Simulation summary

r2SCAN gives Ba2InGe3 (space group Cm, monoclinic) a density of states at the Fermi level of 0.43 per eV per atom.

r2SCAN+rVV10 gives RbGaHfSe3 (space group P21/m) an E(VB) − E(VB−1) of 1.08 eV.

r2SCAN+rVV10 predicts that NbSeS (space group P-3m1, trigonal) has a magnetization of 0.15 T and a spin polarization ratio at the Fermi level of -65 %.

r2SCAN+U gives CsCoCl3·2H2O (space group Pcca) a maximum spin moment within an atomic sphere of 2.61 Bohr magnetons and an energy of the lowest competing magnetic order relative to the lowest altermagnetic order of 0.0 meV per magnetic atom. Experiment gives CsCoCl3·2H2O (Pcca) an ordered moment of 2.5 μB (for Co, neutron scattering).

r2SCAN predicts that YPt2 (space group Fd-3m) has a compression modulus of 179 GPa.

r2SCAN predicts that Sc2PtGe2 (space group C2/m, monoclinic) has a N(E_F) with SOC of 0.66 per eV per atom.

r2SCAN+rVV10 predicts that Ba4PbTeBr2 (space group P2/m, monoclinic) has a density of states at the Fermi level of 0.22 per eV per atom.

r2SCAN shifted to the HSE06 gap gives Ba3(VO)2(PO4)4 (space group P-1) a principal index of refraction at λ = 589 nm with vibration direction 37° from c of 1.87, a refractive index at 589 nm in a direction 50° from the b axis of 1.92 and a 589 nm refractive index along an indicatrix axis inclined at 29° to a of 1.96.

r2SCAN+rVV10 gives Sr2AgP (space group R-3m, rhombohedral) a cell volume per atom of 32.3 Å³/atom.

r2SCAN+rVV10 predicts that MgHg2S3 (space group Imm2, orthorhombic) has a cell volume per atom of 24.5 Å³/atom.

HSE06 predicts that BaSrMn2O6 (space group P63/mmc, hexagonal) has a calculated minimum vertical gap between the valence and conduction bands of 3.44 eV.

r2SCAN+rVV10 gives Li3PaSn2Te6 (space group C2/m, monoclinic) an E(VB) − E(VB−1) of 0.38 eV.